DFT results

We ran HSE06 on P on Si's site near the interface of nitrided SiO2 on the polar faces of 4H-SiC (interface 1, nitrided SiO2 against the Si face ((0001)) of 4H-SiC, 0.7 Å into the 4H-SiC) (remark: one site in one model; one charge is only metastable; this method missed its lab check) and found that its transition level above valence band of 4H-SiC (+1/-1) is 3.22 eV.